Computed values

| crystal | system | functional | remark | out-of-plane polar cation–anion displacement in cation layer 2 [angstrom] | out-of-plane polar cation–anion displacement in cation layer 3 [angstrom] | out-of-plane polar cation–anion displacement in cation layer 4 [angstrom] | out-of-plane polar cation–anion displacement in cation layer 5 [angstrom] | out-of-plane polar cation–anion displacement in cation layer 6 [angstrom] | out-of-plane polar cation–anion displacement in cation layer 7 [angstrom] |
|---|---|---|---|---|---|---|---|---|---|
| short-circuited W(110)/Hf₀.₅Zr₀.₅O₂(001)/W(110) capacitor with a polar Pca2_1 film | 8 cation planes thick, ordered alloy, bcc W strained to fit the film, abrupt single-domain model, polarization counted from cubic fluorite, with Pt in place of the metal of the electrode's first plane at its top interface, polarized away from the top interface, planes counted from the interface that the polarization points away from | r2SCAN+rVV10 | not checked against measurements; an electrode reconstructed | 0.27 | 0.28 | 0.28 | 0.28 | 0.29 | 0.29 |